First-principles data

Formula; Symmetry; experiment; Theory; Result
hexagonal Re3Pt; P6_3/mmc; -; DFT (r2SCAN); bulk modulus K 354 GPa
rhombohedral SmNi2Zn; R-3m; -; DFT (PBE); "shear modulus G 45 GPa; modulus of elasticity 119 GPa"
monoclinic Na2SnS3; C2/m; -; DFT (r2SCAN); mean atomic volume 21.2 A^3/atom
layered LiFeO2; R-3m; LiFeO2 (tetragonal, I41/amd): ordered moment = 4.5 μB (for Fe, 77 K); hybrid DFT (HSE06); "maximum local magnetic moment 4.04 μ_B; μ_0M_s 1.60 T; E(lowest non-FM order) − E(FM) 23 meV per magnetic atom"
hexagonal GdTaB4; P6/mmm; -; DFT (r2SCAN); "maximum local magnetic moment 6.99 μ_B; modulus of the electron spin polarization P(E_F) 15 %"
hexagonal TiVNi6; P6_3/mmc; -; DFT (r2SCAN); E_form -0.32 eV atom⁻¹
orthorhombic NiPdSi; Pnma; -; DFT (r2SCAN); "shear modulus G 65.1 GPa; modulus of elasticity 177 GPa"
triclinic C3S2Cl4; P-1; -; vdW-DF2; E_form -0.04 eV atom⁻¹